DFT results

Formula, Symmetry, System, Theory, Result
SrCaMo2O8, I-4, -, PET-OMAD-S (machine-learned potential), shear modulus (VRH average) 33.63 GPa; Hill-averaged Young's modulus 87.71 GPa; highest Γ-point phonon frequency of the simulation cell 871.8 1/cm; Poisson's ratio (Voigt–Reuss–Hill average) 0.304; polycrystalline longitudinal sound velocity 5.112 km s⁻¹; polycrystalline transverse sound velocity 2.713 km s⁻¹
B7P4Sb3, R3m, -, DFT-PBEsol, average volume per atom 14 Å³/atom
half-Heusler TiPtGe, F-43m, +2% uniaxial strain along [111], DFT-HSE06, calculated bandgap energy 1.6 eV
TaMo2Pt, P42/mmc, -, DFT-PBEsol, lowest zone-centre optic mode frequency (negative when imaginary) 40.71 1/cm
rutile-type ZrO2, P42/mnm, (001) in-plane biaxial strain of +2%, DFT-r2SCAN, E_strained − E_unstrained 10.42 meV atom⁻¹; average in-plane stress (σxx + σyy)/2 (tensile > 0) 6.577 GPa
NaCaLuH6, P-6, (0001) in-plane biaxial strain of -0.5%, PET-OMat-S (machine-learned potential), E_strained − E_unstrained 0.193 meV atom⁻¹; average in-plane stress (σxx + σyy)/2 (tensile > 0) -0.568 GPa
MgPb3Se3Te, R3m, -, DFT-PBEsol, elastic Debye temperature θD 133.2 K
LiYCl4, C2/m, +2% [010] uniaxial strain, vdW-DF-cx, calculated Eg^dir 3.695 eV